Calculated properties

At the r2SCAN+rVV10 level, the etch step (*Si)2(*SiH)SiH + HCl(g) → (*Si)2SiHCl + *SiH2 (HCl breaking the Si-Si dimer bond; biaxially strained by -2%) on Si(100)(2×1) with two H atoms per dimer (one on each Si) (1.14 nm² cell) (remark: its k-points omit Γ, so the gap may be too wide) shows a highest occupied level of the slab (before the step, relative to vacuum) of -5.05 eV and a lowest unoccupied level of the slab (before the step, relative to vacuum) of -3.39 eV. At the DFT-PBEsol level, antipolar orthorhombic (Pbca) Hf0.25Zr0.75O2 with uncompensated vacancies on 6.25% of the O sites (stress-free, one quasi-random Zr24Hf8O60 cell) (remark: not checked against measurements) shows a shortest edge of the pseudocubic cell of 5.018 Å, a middle edge of the pseudocubic cell of 5.019 Å and a longest edge of the pseudocubic cell of 5.240 Å. At the r2SCAN+rVV10//rev-vdW-DF2 level, the decomposition of C$_2$H$_4$* into 2 CH$_2$* over the Ru/Si-terminated (110) surface of RuSi in the CsCl structure (remark: not checked against measurements) shows a reaction energy (each species adsorbed separately) of 1.06 eV. At the scalar-relativistic LDA level, a free pair of neutral carbon and manganese atoms (lowest electronic state found, relative to the separate atoms) (remark: not checked against measurements) shows an interaction energy (0.8 Å apart) of 49.59 eV, an interaction energy (0.9 Å apart) of 25.14 eV, an interaction energy (1 Å apart) of 11.41 eV, an interaction energy (1.1 Å apart) of 3.497 eV, an interaction energy (1.2 Å apart) of -1.120 eV and an interaction energy (1.3 Å apart) of -3.736 eV. At the ωB97M-V/SMD//B3LYP-D4 level, Ge–O bond cleavage in Ge(OGeH$_3$)(OH)$_2$-OGeH$_3$ (a cluster model of GeO$_2$) by H$_2$O$_2$ in aqueous solution with the reagent's O–O bond left intact (3 further explicit waters, etchant at 1 mol/L, associative path) (remark: this method missed its lab check; a lower path may exist) shows a Gibbs energy barrier at 25 °C (largest rise from the reactants or any minimum reached first) of 76.1 kJ/mol, a log10 of the Eyring rate per bond in s⁻¹ (25 °C, 1 mol/L of etchant) of -0.5 and a log10 of the second-order Eyring rate constant per bond in L mol⁻¹ s⁻¹ (25 °C, dilute limit) of -0.5. According to r2SCAN with HSE06 band edges, the $\mathrm{K_{i}}$ defect in C in Fd$\bar{3}$m, no. 227 (remark: the carriers may be the host's own; a lower state may be missing; a further charge may be stable) has a highest stable charge of 1 e and a lowest stable charge of 0.00 e. According to r2SCAN+rVV10, the etch step (*N)3Si(NH2) + HF(g) → (*N)2SiF(NH2) + *NH (HF breaking the Si-N back bond, with a neighbouring group of the surface as the proton's relay) on Si$_3$N$_4$ (amorphous, surface NH$_2$: 4.3 nm⁻², surface NH: 4.3 nm⁻²) (at the Si that starts bonded to N at 1.73, N at 1.73, N at 1.79 and N at 1.79 Å, whose 1.79 Å bond breaks, 1.16 nm² cell) (remark: its edge-sharing tetrahedra may be unusually reactive; one patch of a glass that a learned potential made; one site of one small amorphous model; the surface is metastable, as it has a lower form) has a zero-point correction to the reaction energy (from the separated reactants to the product) of 0.13 eV. At the ωB97M-V//PBE0-D3(BJ) level, the gas-phase reaction BiH2(iPr) → BiH2 + iPr (remark: not checked against measurements) shows a bond dissociation enthalpy at 298 K of 175.9 kJ/mol, a Gibbs energy of reaction at 298 K and 1 bar of 124 kJ/mol, a Gibbs energy of reaction at 500 K and 1 bar of 88 kJ/mol and a Gibbs energy of reaction at 700 K and 1 bar of 54 kJ/mol. At the rev-vdW-DF2 level, cyclo[CH(SiH)CHCHCHCH] adsorbed on Si-terminated C54-TiSi$_2$(111) shows a net Bader charge on the adsorbate of -0.09 e, a work function change on adsorption (one adsorbate per 1.36 nm²) of -0.35 eV and a highest harmonic wavenumber of the adsorbate of 3134 cm-1. According to DFT-r2SCAN, an H atom (neighbours Zn at 1.58 Å (which has 3 O), Zn at 1.74 Å (4 O); nearest O at 2.48 and 2.63 Å) at interstitial H (charge -1; as H on metal; nearest metals Zn at 1.6 Å, Zn at 1.7 Å, Zn at 3.0 Å, Ga at 3.1 Å and Zn at 3.2 Å) in InGaZnO$_4$ in the amorphous phase (remark: such values missed their lab check, which had only other elements; a learned potential made the glass; usually not the lowest form at this charge) has a quadrupole coupling C_Q of ²H of 0.078 MHz and a field-gradient asymmetry η of 0.27. According to transition-state theory on HSE06-D3(BJ)//r2SCAN+rVV10, the reaction O-H* + Hf(NMe2)4 → O-Hf(NMe2)3* + HNMe2 (Hf(NMe2)4 = tetrakis(dimethylamido)hafnium) at a full inhibitor layer of (dimethylamino)trimethylsilane (bound by SiMe3(NMe2) + H* → SiC3H9* + C2H7N; 2.7 per nm²) on W native oxide, modeled as a-WO$_3$ with 4.1 OH/nm² (1.46 nm² cell, gas at 10 Pa) (remark: not checked against measurements; a surface atom is drawn up, over an unknown barrier; from a constrained structure, not a true saddle; one patch of a glass that a learned potential made; the true top may be higher; with estimated vibrations) has a log10 of the net rate per site in s⁻¹, ignoring competing reactions (150 °C) of -32.3, a log10 of the net rate per site in s⁻¹, ignoring competing reactions (250 °C) of -27.2 and a log10 of the net rate per site in s⁻¹, ignoring competing reactions (350 °C) of -23.6. At the transition-state theory on r2SCAN on r2SCAN+rVV10 geometries level, one Cl2 molecule in amorphous SiO2 (remark: not checked against measurements; a learned potential made the glass; uncertain by an order of magnitude or more; a real film may be far more permeable) shows a log10 of the permeability in mol/(m s Pa) (dilute gas, 200 °C, median over 5 cells) of -34.9, a log10 of the permeability in mol/(m s Pa) (dilute gas, 400 °C, median over 5 cells) of -29.4 and a log10 of the permeability in mol/(m s Pa) (dilute gas, 900 °C, median over 5 cells) of -23.6. At the binary-encounter-Bethe (BEB) theory on Hartree-Fock orbitals with an ωB97M-V threshold level, gaseous Ta(OEt)5 (name: pentaethoxotantalum) (remark: not checked against measurements; Hartree-Fock's electronic state may differ from DFT's) shows a peak total electron-impact ionization cross section of 37.6 Å² and an electron energy at the peak of the ionization cross section of 83 eV. At the PBEsol on rescaled r2SCAN geometries level, O trapped at a vacancy of Al in Ni2Al3 in P-3m1 (the lowest of the inequivalent Al sites) (remark: not checked against measurements; includes the vacancy's move to another kind of site) shows a log10 of the vacancies per host atom needed to trap half of the O (100 °C) of -11.5, a log10 of the vacancies per host atom needed to trap half of the O (400 °C) of -6.5 and a log10 of the vacancies per host atom needed to trap half of the O (800 °C) of -4.2. According to r2SCAN ΔSCF on r2SCAN+rVV10 geometries, a surface Cu atom (bonded to 9 Cu, and to Cl of the adsorbate; level with the adsorbate-free surface's top heavy atom; one of 3 alike) beside reacted ClF (split into F (on Cu) and Cl (on Cu)) on bare (111)-oriented copper surface (coverage 1.14 per nm²) (remark: its lab check passed, but had no case like this; other products may be lower) has a core-level Cu 2p3/2 binding energy (from the Fermi level, calibrated to one measured line) of 932.58 eV, a core-level Cu 2p3/2 binding-energy shift (relative to the substrate's own line) of -0.22 eV, an initial-state part of the Cu 2p3/2 shift (relative to the substrate's own line) of -0.32 eV and a final-state (screening) part of the Cu 2p3/2 shift (relative to the substrate's own line) of 0.10 eV. At the PBE0-D3(BJ) level, the gas-phase reaction Mo(CO)5(SMe2) → Mo(CO)5 + Me2S shows a Mo-S distance to the leaving ligand in the reactant of 2.556 Å, a total Wiberg-Mayer bond order to the leaving ligand of 0.35, a relaxed force constant of the bond that breaks of 97 N/m, a Bader charge on the leaving ligand in the reactant of 0.10 e and an electronic dissociation energy to unrelaxed fragments of 149 kJ/mol. At the DFT-HSE06 level, the $\mathrm{Ge_{La}}$ defect in hexagonal La$_2$O$_3$ in P$\bar{3}$m1, no. 164 (remark: r2SCAN misplaces the host's 4f levels; the host's gap may be too narrow; this method missed its lab check) shows a transition level above valence band (+1/-1) of 3.39 eV and a transition level below conduction band (+1/-1) of 1.88 eV. According to DFT-HSE06, wurtzite Zn0.67Mg0.33O with Be on 16.7% of the cation sites (stress-free, one quasi-random Zn24Mg16Be8O48 cell, single domain) (remark: the same calculation in r2SCAN+rVV10 missed its lab check) has a piezoelectric constant d33 of 11.1 pm/V, a piezoelectric constant d31 of -5.1 pm/V, a piezoelectric constant d15 of -6.9 pm/V and a piezoelectric constant d33,f of a clamped film (along c) of 6.12 pm/V. According to scalar-relativistic ωB97M-V, a free pair of neutral nitrogen and neon atoms (lowest electronic state found, relative to the separate atoms) (remark: not checked against measurements) has an interaction energy (2.2 Å apart) of 0.255 eV, an interaction energy (2.4 Å apart) of 0.106 eV and an interaction energy (2.6 Å apart) of 0.040 eV. At the PBEsol on r2SCAN geometries level, an O vacancy (3.9 Å into the amorphous Al2O3 from the electrode's outer plane; nearest its centre are O at 1.7 Å, Al at 2.1 Å and Al at 2.1 Å) in a stack of sandwich of non-crystalline Al$_2$O$_3$ between molybdenum (110) slabs enriched in oxygen by 6.2 atoms per nm² (remark: atoms' shifts narrowly missed their lab check; one small model of the interface; the stack has a lower, rebuilt form; includes a wider rearrangement of the stack) shows an initial-state O 1s binding-energy shift caused by the defect (one atom 1.7 Å from the defect's centre) of 0.78 eV, an initial-state Al 2p binding-energy shift caused by the defect (one atom 2.1 Å from the defect's centre, the lower in value of 2 sorts there) of 0.45 eV, an initial-state Al 2p binding-energy shift caused by the defect (one atom 2.1 Å from the defect's centre, the higher in value of 2 sorts there) of 0.62 eV, an initial-state O 1s binding-energy shift caused by the defect (one atom 2.4 Å from the defect's centre) of 0.88 eV, an initial-state Al 2p binding-energy shift caused by the defect (one atom 2.5 Å from the defect's centre) of 0.39 eV and an initial-state O 1s binding-energy shift caused by the defect (one atom 2.8 Å from the defect's centre, the 4th highest in value of 4 sorts there) of 0.08 eV. At the rev-vdW-DF2 level, the reaction CH3C* → CH2C* + H* on Si-terminated tetragonal WSi2(112) shows a C-H distance in the transition state (breaking bond) of 1.65 Å, a magnitude of the transition state's imaginary frequency (rigid slab) of 1146 cm-1, a net Bader charge on the adsorbate in the transition state of -1.78 e and a zero-point correction to the forward barrier of -0.18 eV. According to DFT-PBEsol, polar orthorhombic HfO$_2$ (space group 29) with a cation-site Ce fraction of 3.12% (stress-free, one quasi-random Hf31CeO64 cell, uniform polarization reversal with oxygen crossing the cation planes, through Pbcm) (remark: the same calculation in r2SCAN+rVV10 missed its lab check; real films switch at far lower fields) has an intrinsic coercive field from the path's steepest slope (forward) of 17.5 MV/cm and an intrinsic coercive field from the path's steepest slope (backward) of 17.5 MV/cm. According to r2SCAN on r2SCAN+rVV10 geometries, a Zr atom (in C6H18N3Zr; bonded to 3 N, and to 2 O of the surface) of reacted Zr(NMe2)4 (split into C6H18N3Zr (on Hf and O) and C2H7N (with H from the slab, with no bond to the surface)) on hydroxylated monoclinic HfO2(-111), with 2.3 terminal OH and 2.3 bridging OH per nm² (coverage 0.76 per nm²) (remark: other products may be lower) has a Bader charge of Zr (ground state) of 2.43 e, a Bader charge of Zr (with the core hole, counting its charge) of 2.37 e and an adsorbate's gain of Bader electrons with the core hole (which overstates the charge transfer) of 0.39. At the r2SCAN on r2SCAN+rVV10 geometries level, a free-standing (001) film of 6 cation layers cut from polar orthorhombic (Pca21) Hf0.5Zr0.5O2 (polar axis c, Hf and Zr in alternate planes, with 1 HCl taken up on each face per 26 Å² cell, faces named by its polarization as cut) (remark: not checked against measurements; the film left that phase as it relaxed, and what it became depends on the search; sensitive to the arrangement of H) shows a vacuum level at the polarization's positive face minus that at its negative face of 0.00 eV. According to scalar-relativistic r2SCAN, a free pair of neutral calcium and yttrium atoms (lowest electronic state found, classical scattering by the repulsive part of the potential, by centre-of-mass energy) (remark: not checked against measurements) has a momentum-transfer cross section (at 100 eV) of 4.31 Å², a momentum-transfer cross section (at 300 eV) of 2.54 Å², a momentum-transfer cross section (at 1000 eV) of 1.28 Å² and a momentum-transfer cross section (at 3000 eV) of 0.612 Å². According to RPBE, carbon at the coincidence-lattice interface of copper (111) with the nitrogen-terminated (111) face of TiN (one solute atom per 0.66 nm², matched at 4:3 surface cells, rotated by 30°, TiN strained by -2.4% and -2.4%) (remark: not checked against measurements; an idealized interface, with no sites tried inside the TiN) has a segregation energy from an interstitial site in bulk Cu (negative if bound) (most stable site) of -0.26 eV. At the rev-vdW-DF2 level, Ir(111) with adsorbed IrCl₃ (remark: this method missed its lab check) shows an adsorption energy (negative if bound) of -4.65 eV and a formation energy (against Ir(s), HCl(g) and H2(g)) of -1.35 eV. At the DFT (LDA) level, an SnS-type monolayer of GeSe (at +1% biaxial strain, uniform polarization reversal at fixed lattice) (remark: not checked against measurements) shows a switching barrier of 25.80 meV per 4-atom cell. At the r2SCAN+rVV10//rev-vdW-DF2 level, Ta(NH)Br* dissociation to Ta(NH)* + Br* over ε-TaN(10$\bar{1}$1) with N termination (remark: the same calculation in rev-vdW-DF2 missed its lab check) shows an activation barrier from the adsorbed reactant of 0.51 eV. According to ωB97M-V//ωB97X-D3(BJ), the electron-attachment-induced cleavage of vapor-phase MoH$_2$Cl$_4$ into neutral MoHCl$_4$ and the atomic hydrogen anion (remark: not checked against measurements; the neutral has a lower form) has a thermochemical threshold energy at 0 K of 0.65 eV. According to DFT-PBEsol, wurtzite-type AlN with gadolinium substituted on 41.7% of the cation sites (stress-free, one quasi-random Al28Gd20N48 cell, uniform polarization reversal through the layered hexagonal structure) (remark: not checked against measurements) has a switching barrier of 167.0 meV per formula unit and an energy of the reversed state relative to the start, with the dopants left in place of -8.4 meV per formula unit. According to LAK, HfBe2 in P6/mmm (remark: not checked against measurements; the lattice has imaginary phonons at 295 K in one or more functionals) has a product ρλ of resistivity and mean free path (constant mean free path, along a) of 10.0 ×10⁻¹⁶ Ω m², a product ρλ of resistivity and mean free path (constant mean free path, along c) of 7.25 ×10⁻¹⁶ Ω m² and a product ρλ of resistivity and mean free path (constant mean free path, averaged over directions) of 8.89 ×10⁻¹⁶ Ω m².